At the DFT (r2SCAN) level, LuMg3 (space group P-4m2, tetragonal) shows an E_f of -0.02 eV per atom.

At the DFT (PBE) level, K3Be2H7 (space group C2, monoclinic) shows an E_f of -0.26 eV per atom.